Computed values

| Compound | Space group | Method | Result |
|---|---|---|---|
| C$_{2}$H$_{4}$Li$_{2}$N$_{2}$O$_{6}$S | P2$_{1}$/c | r2SCAN+rVV10 shifted to the HSE06 gap | photon energy hν at the 1 per micron onset of direct absorption 4.97 eV; computed blueshift of the absorption onset from the bandgap 0.06 eV; photon energy hν at the 10 per micron onset of direct absorption 5.21 eV; coefficient of direct absorption for 589 nm light 0.00 per μm; η$_{max}$ of an ideal 0.5 μm thick solar cell (direct transitions only) 0.0 % |
| Y6Mg23Ga | Fm-3m | r2SCAN | C11 63.7 GPa; C12 33.7 GPa; C44 37.6 GPa |